Simulation summary

| Compound | Symmetry | Theory | Bulk modulus [GPa] |
|---|---|---|---|
| Ba₂ScSnO₆ | Fm3̄m | SevenNet-l3i5 (machine-learned potential) | 131 |